Q: What does HLE16 give for SnPt2O6 [C2/m, monoclinic] (under +1.5% shear between [001] and [010])?
A: The calculated band gap is 1.75 eV.